{"formula": "AlB3N4", "sg": "Pmm2, No. 25", "xc": "PBE+D3(BJ)", "longest B–X distance (X = first-shell neighbor) [Å]": 1.583}
{"formula": "AlB2P3", "sg": "Cmcm, No. 63", "case": "under 6 GPa", "xc": "rev-vdW-DF2", "longest B–X distance (X = first-shell neighbor) [Å]": 1.893, "relative change in volume ΔV/V0 [%]": -16.00}
{"formula": "ordered Hf0.5Ti0.5B", "sg": "P21/m, No. 11", "case": "-0.5% isotropic strain within the (001) plane", "xc": "DFT (PBE)", "longest B–X distance (X = first-shell neighbor) [Å]": 1.848, "strain along the (001) plane normal [%]": 0.262}
{"formula": "B4Fe2NiPt", "sg": "Pm, No. 6", "case": "-1% isotropic strain within the (001) plane", "xc": "DFT (PBEsol)", "longest B–X distance (X = first-shell neighbor) [Å]": 2.299, "strain along the (001) plane normal [%]": 1.644}
{"formula": "B2FeNi", "sg": "Pmn21, No. 31", "case": "+2% isotropic strain within the (001) plane", "xc": "DFT (LDA)", "longest B–X distance (X = first-shell neighbor) [Å]": 2.202, "strain along the (001) plane normal [%]": -1.558}
{"formula": "B4CoFePt2", "sg": "Pm, No. 6", "case": "+1.6% isotropic strain within the (100) plane", "xc": "DFT (LDA)", "longest B–X distance (X = first-shell neighbor) [Å]": 2.256, "strain along the (100) plane normal [%]": -1.353}
{"formula": "B8N7P", "sg": "Cm, No. 8", "case": "+1.6% strain applied along the [100] axis", "xc": "DFT (PBE)", "longest B–X distance (X = first-shell neighbor) [Å]": 1.852, "avg. transverse strain εT [%]": -0.164}